m-Hf0.5Zr0.5O2 (001) slab in vacuum (P21/c, 6 cation layers), Hf and Zr in alternate planes, 2×1 cell, bare, doped with 1 Ti for Hf per 53 Å² cell, dopants in the middle layers / r2SCAN on r2SCAN+rVV10 geometries (remark: not checked against measurements) / solution energy with chemical potentials set by rutile TiO2 and m-HfO2: 0.233 eV per Ti